Computed values

formula, space group, case, functional, theoretical bandgap energy [eV]
Rb₃P, No. 191, -, r2SCAN+D3(BJ), 0.0
BeH₂, No. 122, uniaxial [100] strain of -2.4%, optB86b-vdW, 4.5
AlInNb₂O₈, No. 3, -, HISS, 5.8
Sr2PtAgN, P4/mmm, -, HSE06, 0.0